M'-type lutetium orthotantalate | PBEsol | enthalpy of formation -3.3 eV atom⁻¹
PbSnO3 (R-3), +4.5% uniaxial strain along [1-100] | r2SCAN | σ (uniaxial, tension positive) 5.127 GPa
orthorhombic xenon (Fmmm, #69) | HSE06+D3 | total energy with respect to the face-centered cubic phase 12.80 meV atom⁻¹
cubic PtSbS (P2_13, #198), under 6 GPa pressure | MACE-MPA-0 (machine-learned potential) | volume per atom 19 Å^3/atom
hexagonal Sn2ZnN (P6_3/mmc, #194) | r2SCAN | crystal density 7.328 g/cm³ | mean nearest-neighbor separation 2.552 Å | a 3.411 Å | cell parameter along the c axis 14.25 Å | average distance from the Sn site to its 3 nearest neighbors 2.435 Å
rhombohedral Na4CuCl5 (R3m, #160) | PBEsol | volume per atom 26 Å^3/atom
Fe3GaCd2 (P4/mmm) | PBEsol (remark: doubtful) | cell parameter along the c axis 11.46 Å
Rb2MnF6 (P63mc), spins alternating (0001) planes | evGW0@r2SCAN | computed energy band gap 8.1 eV
tetragonal PbSnSeTe (P4mm, #99), +1.5% strain applied along the [001] axis | optPBE-vdW | computed E_g (direct) 0.159 eV
orthorhombic sulphur (C222_1, #20) | DD-RSH-CAM | computed energy band gap 3.0 eV [measured: S (Fddd): band gap 2.5 eV]
K5AgAs2 (R-3m), on the lattice of Rb5AgAs2 | r2SCAN | stiffness matrix element C33 34.24 GPa | stiffness matrix element C44 2.49 GPa | Poisson's ratio (Hill) 0.307 | polycrystalline longitudinal elastic wave velocity v_l 2.628 km s⁻¹ | shear sound speed (polycrystalline) 1.387 km s⁻¹ | Debye characteristic temperature from elastic data 139.4 K
rhombohedral HfZrMo2N4 (R3m, #160) | PET-OMat-S (machine-learned potential) | stiffness matrix element C44 139.1 GPa | Poisson's ratio (Hill) 0.389 | polycrystalline longitudinal elastic wave velocity v_l 5.973 km s⁻¹ | shear sound speed (polycrystalline) 2.549 km s⁻¹ | Debye characteristic temperature from elastic data 385.2 K
hexagonal PdCu15 (P-6m2, #187) | SevenNet-0 (machine-learned potential) | lowest zone-center optical phonon frequency (negative if imaginary) 73.81 cm⁻¹
orthorhombic In3Ga2P2As3 (Imm2, #44), ε_biax = -1.2% in the (010) plane | PBEsol | volume per atom 24 Å^3/atom
orthorhombic MgCdSe2 (Amm2, #38), (100)-plane biaxial strain: +1%, cell clamped out of plane | r2SCAN | absorption edge at α = 10 μm⁻¹ 3.193 eV | optical reflectivity at a wavelength of 589 nm 19.23 % | index of refraction at 589 nm 2.550 | imaginary refractive index (589 nm) 0.160 | index of refraction at 193 nm 2.268 | imaginary refractive index (193 nm) 1.435
monoclinic Pt3Ni5Ge3Si5 (Cm, #8), under 3 GPa pressure | PBEsol | electronic DOS in a window of about ±0.4 eV centered on the Fermi energy 0.303 states/eV per atom